Calculated properties

Task: estimate the HSE06 hybrid DFT result for TlAgMgCdSe4 [P3m1].
Answer: calculated least direct gap 0.20 eV and calculated band gap with spin-orbit coupling 0.11 eV

Q: What does HSE06 hybrid DFT give for Sn5O8 [P21/c]?
A: The calculated least direct gap is 2.27 eV.

Task: estimate the HSE06 hybrid DFT result for InGaAs2 [Pna2_1].
Answer: calculated least direct gap 0.81 eV and calculated band gap with spin-orbit coupling 0.69 eV
When Ga0.5In0.5As (alloy, F-43m) is measured, the band gap is 0.81 eV and the band gap is 0.75 eV.

Task: estimate the HSEsol result for Si6P2S9 [C2].
Answer: calculated least direct gap 3.03 eV, density 2.50 g/cm³ and energy above competing phases 62 meV/atom

Task: estimate the HSE06 hybrid DFT result for CaMg3O4 [P6_3/mmc].
Answer: calculated least direct gap 5.84 eV

Task: estimate the HSE06 hybrid DFT result for Na4FeS4 [P-42_1c].
Answer: calculated least direct gap 0.27 eV

Task: estimate the HSE06 hybrid DFT result for ZnO2 [Pnnm].
Answer: calculated least direct gap 4.00 eV

Task: estimate the HSE06 hybrid DFT result for RaAg2SiS4 [Ama2].
Answer: calculated least direct gap 2.82 eV, calculated band gap with spin-orbit coupling 2.45 eV, density 5.14 g/cm³ and energy above competing phases 23 meV/atom

Task: estimate the HSE06 hybrid DFT result for ScGaS3 [Pnma].
Answer: calculated least direct gap 3.13 eV and calculated band gap with spin-orbit coupling 3.02 eV

Q: What does HSE06 hybrid DFT give for Ag3Al2V3O12 [Ia-3d]?
A: The calculated least direct gap is 3.47 eV and the calculated band gap with spin-orbit coupling is 3.40 eV.

Task: estimate the r2SCAN meta-GGA result for BaPbBiSbO6 [Pmn2_1].
Answer: calculated least direct gap 3.04 eV

Task: estimate the HSE06 hybrid DFT result for Sr2ZrGeO6 [I4/m].
Answer: calculated least direct gap 6.01 eV and calculated band gap with spin-orbit coupling 5.98 eV

Q: What does HSE06 hybrid DFT give for CdZnS2 [I-42d]?
A: The calculated least direct gap is 2.64 eV and the calculated band gap with spin-orbit coupling is 2.62 eV.

Task: estimate the HSE06 hybrid DFT result for Sc4Hf3O12 [R3].
Answer: calculated least direct gap 6.08 eV and calculated band gap with spin-orbit coupling 6.00 eV

Q: What does HSE06 hybrid DFT give for RhTi3V4S14 [P1]?
A: The calculated least direct gap is 0.78 eV.

Task: estimate the HSE06 hybrid DFT result for SrCuF4 [Pnma].
Answer: calculated least direct gap 4.47 eV and calculated band gap with spin-orbit coupling 4.44 eV

Task: estimate the HSE06 hybrid DFT result for Rb2Zn2HfS5 [Cmcm].
Answer: calculated least direct gap 1.83 eV and calculated band gap with spin-orbit coupling 1.78 eV

Q: What does HSE06 hybrid DFT give for LiCuZnTe2 [Cm] (no spin)?
A: The calculated least direct gap is 1.70 eV and the density is 5.23 g/cm³.

Q: What does HSE06 hybrid DFT give for SbO(PO4) [C2/c]?
A: The calculated least direct gap is 4.84 eV.

Q: What does HSE06 hybrid DFT give for Lu2OF4 [Pmc2_1]?
A: The calculated least direct gap is 7.36 eV.

Q: What does HSE06 hybrid DFT give for K3TlSnS4 [P-43n]?
A: The calculated least direct gap is 3.24 eV and the calculated band gap with spin-orbit coupling is 3.03 eV.

Task: estimate the HSE06+D3 result for W4Mo5Se20S10 [C2].
Answer: calculated least direct gap 2.12 eV, calculated band gap with spin-orbit coupling 1.77 eV, density 6.12 g/cm³ and energy above competing phases 50 meV/atom

Q: What does HSE06 hybrid DFT give for AgMg2GaSe4 [I-42m]?
A: The calculated least direct gap is 2.53 eV and the calculated band gap with spin-orbit coupling is 2.45 eV.

Task: estimate the HSE06 hybrid DFT result for Ca2Al2Ge2Te [P63/mmc].
Answer: calculated least direct gap 0.45 eV and calculated band gap with spin-orbit coupling 0.12 eV

Task: estimate the HSE06 hybrid DFT result for Fr3SbTe3 [C2/c].
Answer: calculated least direct gap 1.74 eV

Task: estimate the HSE06 hybrid DFT result for In2Ga3AlAs6 [Pmn2_1].
Answer: calculated least direct gap 1.21 eV and calculated band gap with spin-orbit coupling 1.11 eV

Task: estimate the HSE06 hybrid DFT result for BaSiSe2S [Pnma].
Answer: calculated least direct gap 2.83 eV and calculated band gap with spin-orbit coupling 2.80 eV

Q: What does HSE06 hybrid DFT give for LiTaO2 [P6_3/mmc]?
A: The calculated least direct gap is 2.71 eV.

Task: estimate the HSE06 hybrid DFT result for SrBiCuS3 [Cmcm].
Answer: calculated least direct gap 2.41 eV

Q: What does HSE06 hybrid DFT give for CaMn(BO3)2 [R-3]?
A: The calculated least direct gap is 4.00 eV, the density is 3.53 g/cm³ and the energy above competing phases is 25 meV/atom.

Q: What does HSE06 hybrid DFT give for Ag2Hg2InV3O12 [Cc]?
A: The calculated least direct gap is 3.06 eV.

Task: estimate the HSE06 hybrid DFT result for Na3SbBr6 [P2_1/c].
Answer: calculated least direct gap 3.80 eV and calculated band gap with spin-orbit coupling 3.52 eV